C12H20CoN2O12 (C2/m) (under an applied pressure of 1.5 GPa) was studied in rVV10, where its net magnetic moment μ equals 0.1 μB/atom. Mo2Co5Ir (Amm2) was studied in hybrid DFT (HSE06) (remark: doubtful: it includes the strain energy of another functional's geometry), where its formation energy equals 0.2 eV/atom. LiAg2PSe4 (I-4) was studied in DFT (PBEsol), where its conduction-band effective mass equals 0.16 m₀. C7H4I2Se (P21/m) was studied in r²SCAN+D3(BJ)-ATM, where its average volume per atom equals 16 Å3/atom.